Calculated properties

| crystal | system | functional | remark | relative enthalpy at 298 K (vs. separated reactants) [kJ/mol] |
|---|---|---|---|---|
| the reactant complex of the gas-phase ligand exchange SiH(N(CH3)2)3 + Zn(C2H5)2 → Si(CH2CH3)(N(CH3)2)3 + ZnH(C2H5) | singlet | ωB97M-V//ωB97X-D3(BJ) | not checked against measurements | -36.0 |
| product complex of the gas-phase protolysis Ru(CH3)Cp(CO)2 + HCl → Ru(CH3)Cl(CO)2 + CpH | calculated as a singlet | r2SCAN-D4//ωB97X-D3(BJ) | not checked against measurements | 25.8 |
| product complex of the gas-phase protolysis Mo(CH2CHCH2)Cp(CO)2 + H2O2 → Mo(OOH)Cp(CO)2 + CH3CHCH2 | calculated as a singlet | r2SCAN-D4//ωB97X-D3(BJ) | not checked against measurements | -31.6 |
| intermediate minimum on the potential energy surface for the gas-phase oxidative addition Ru(CH2CHCH2)2 + SiH2Cl2 → Ru(CH2CHCH2)2(SiH2Cl)Cl | on the singlet surface, new bonds made with the old ones still present | r2SCAN-D4//ωB97X-D3(BJ) | not checked against measurements | -150.8 |
| the reactant complex of the gas-phase oxidative addition Rh(hfac)(CO) + SiH2Cl2 → Rh(SiH2Cl)(hfac)Cl(CO) | singlet; hfac: hexafluoroacetylacetonate | PW6B95-D3(BJ)//ωB97X-D3(BJ) | not checked against measurements | -90.6 |
| product complex of the vapor-phase ligand redistribution HfH3F + SiH4 → HfH4 + SiH3F | calculated as a singlet | PBE0-D3(BJ)//ωB97X-D3(BJ) | not checked against measurements | 62.8 |
| intermediate of the gas-phase abstraction WO2Cl2 + GeH3 → WO2Cl + GeH3Cl | doublet, with both the old and the new bonds, off the path | PBE0-D3(BJ)//ωB97X-D3(BJ) | not checked against measurements; strong spin-orbit coupling is left out | -18.7 |
| gas-phase HfF4 + SiCl3 abstraction product complex before separation into HfF3 and SiCl3F | spin-1/2 state | PW6B95-D3(BJ)//ωB97X-D3(BJ) | not checked against measurements; strong spin-orbit coupling is left out | -34.4 |
| intermediate in the gas-phase formation of WO2(CH3)Cl and In(CH3)2Cl from WO2Cl2 and In(CH3)3 via ligand exchange | spin singlet, W-Cl retained and W-C formed, other reacting bonds absent | PW6B95-D3(BJ)//ωB97X-D3(BJ) | not checked against measurements | -38.5 |
| reactant complex of the gas-phase oxidative addition Ru(Me-amd)2(CO) + CH4 → RuH(Me-amd)2(CH3)(CO) | singlet; Me-amd: N,N'-dimethylacetamidinate | ωB97M-V//ωB97X-D3(BJ) | not checked against measurements | -24.0 |
| product complex of the vapor-phase ligand redistribution WH2(O)F2 + BH3 → WH3(O)F + BH2F | calculated as a singlet | PBE0-D3(BJ)//ωB97X-D3(BJ) (ωB97X-V for some structures) | not checked against measurements | -129.0 |
| reactant complex (RC) for the ligand-exchange reaction ZrH2Cl2 + SiH4 → ZrH3Cl + SiH3Cl in the gas phase | calculated as a singlet | PW6B95-D3(BJ)//ωB97X-D3(BJ) | not checked against measurements | -45.6 |
| reactant complex (RC) for the ligand-exchange reaction NbH2F3 + BH3 → NbH3F2 + BH2F in the gas phase | calculated as a singlet | PBE0-D3(BJ)//ωB97X-D3(BJ) | not checked against measurements | -195.3 |
| intermediate of the gas-phase ligand exchange NiCp(NO) + AlCl3 → NiCl(NO) + AlCpCl2 | on the singlet surface, new bonds made with the old ones still present | PBE0-D3(BJ)//ωB97X-D3(BJ) | not checked against measurements; spin-contaminated | -46.6 |
| reactant complex of the gas-phase reaction Hf(CH3)2Cp2 + HOSiH2OSiH2OH → Hf(OSiH2OSiH2OH)(CH3)Cp2 + CH4 | singlet; path: direct proton transfer from the second OH; second reactant: a molecular model of a pair of neighbouring silanols; surface modeled: silica | PBE0-D3(BJ)//ωB97X-D3(BJ) | not checked against measurements | -29.8 |
| reactant complex of the gas-phase addition W((CH3)3CN)2(N(CH3)2)2 + SiH2Cl2 → W(SiH2ClNC(CH3)3)((CH3)3CN)(N(CH3)2)2Cl | calculated as a singlet | r2SCAN-D4//ωB97X-D3(BJ) | not checked against measurements | -17.3 |
| product complex of the gas-phase protolysis Rh(CH2CHCHCH2)Cp + CH3CH2OH → Rh(CH2CHCHCH2)(CH3CH2O) + CpH | calculated as a singlet | ωB97M-V//ωB97X-D3(BJ) | not checked against measurements | 96.7 |
| reactant complex (RC) for the ligand-exchange reaction HfHF3 + BH3 → HfH2F2 + BH2F in the gas phase | calculated as a singlet | PBE0-D3(BJ)//ωB97X-D3(BJ) | not checked against measurements | -212.7 |
| entrance-channel complex of the gas-phase Al(CH3O)2Cl + CH3OH → Al(CH3O)3 + HCl protolysis | calculated as a singlet | r2SCAN-D4//ωB97X-D3(BJ) | not checked against measurements | -111.8 |
| reactant complex of the gas-phase protolysis NbH3Cp2 + HI → NbH2Cp2I + H2 | calculated as a singlet | PW6B95-D3(BJ)//ωB97X-D3(BJ) | not checked against measurements | -27.8 |
| entrance-channel complex of the gas-phase Ti(CH3O)Br3 + CH3OH → Ti(CH3O)2Br2 + HBr protolysis | calculated as a singlet | PBE0-D3(BJ)//ωB97X-D3(BJ) | not checked against measurements | -51.2 |
| the reactant complex of the gas-phase protolysis Ti(CH3O)3Br + CH3OH → Ti(CH3O)4 + HBr | singlet | PW6B95-D3(BJ)//ωB97X-D3(BJ) | not checked against measurements | -41.8 |
| product complex of the gas-phase reaction CoCp2 + SiCl(OSiH3)3 → CoCpCl + Si(OSiH3)3(cyclo[CHCHCHCHCH]) | doublet; second reactant: a molecular model of a chloride; surface modeled: silica | PW6B95-D3(BJ)//ωB97X-D3(BJ) | not checked against measurements | 56.0 |
| the product complex of the gas-phase ligand exchange WHCl5 + AlH3 → WH2Cl4 + AlH2Cl | singlet | PW6B95-D3(BJ)//ωB97X-D3(BJ) | not checked against measurements | -214.8 |